According to PBEsol on r2SCAN geometries, solute Li atoms in MoP (P-6m2, hexagonal) (Δμi ≤ 0 and vacancy E_f ≥ 0 as the only bounds on the rich limits, no limits from other compounds) (remark: the same calculation in r2SCAN missed its lab check; this route is in doubt) has an equilibrium activation energy of diffusion by Mo vacancies, from its most stable site (Mo-rich) of 6.37 eV and an equilibrium activation energy of diffusion by Mo vacancies, from its most stable site (P-rich) of 4.84 eV.

At the optB86b-vdW on r2SCAN geometries level, solute La atoms in Mo3Al (Pm-3n, cubic) (Δμi ≤ 0 and vacancy E_f ≥ 0 as the only bounds on the rich limits, no limits from other compounds) (remark: the same calculation in r2SCAN missed its lab check) shows an equilibrium activation energy of diffusion by Mo vacancies, from its most stable site (Mo-rich) of 5.43 eV and an equilibrium activation energy of diffusion by Mo vacancies, from its most stable site (Al-rich) of 5.12 eV.